compound  space group  experimental value  method  result
LiMg3Mn2Te6  P1, #1  -  r²SCAN  calculated density 3.92 g cm⁻³; E_compound − E_competing phases 74 meV per atom; atomisation energy per atom 3.04 eV per atom
LiNiVO4  Imma  -  r²SCAN+U  largest atomic magnetic moment 1.68 μ_B; magnetic polarization J 0.00 T; min(E_non-FM) − EFM -3 meV per magnetic atom
Rh2O3  C2/m, #12  Rh2O3 (corundum, R-3c): optical gap 1.22 eV (298 K, indirect, reflectance)  DD-r²SCANH with spin-orbit coupling  computed E_gap 2.03 eV
Ba2LaPaO6  Fm-3m, #225  -  DD-r²SCANH with spin-orbit coupling  computed E_gap 5.60 eV
orthorhombic CaSnO3  -  -  GLLB-SC  computed ΔEg (smallest vertical gap minus band gap, GLLB-SC) 0.06 eV
Mo2O5  C2/c, #15  -  r²SCAN+U  magnetic moment per atom 0.00 Bohr magnetons per atom
Li5Mn3O8  P2/m, #10  -  r²SCAN+U  V/N 8.5 A^3/atom
Ta4WPt2Ge  I4/mcm, #140  -  r²SCAN  B0 249 GPa